First-principles data

MgZnO2 (Pmc21) with Sn on 6.25% of the Zn sites (1.3×10²¹ cm⁻³), ordered alloy, periodic array of neutral dopants, at the undoped r2SCAN lattice, no spin-orbit coupling
functional: LAK on r2SCAN geometries
remark: not checked against measurements
computed band centre of the Sn s gap band above the VBM: 1.71 eV
computed bottom of the Sn s level in the gap, above the valence band edge: 1.50 eV
computed E$_{top}$ − E$_{VBM}$ of the Sn s in-gap band: 1.77 eV
occupation of the in-gap Sn s state: 100 %
Sn-projected weight of the Sn s-derived gap state: 28 %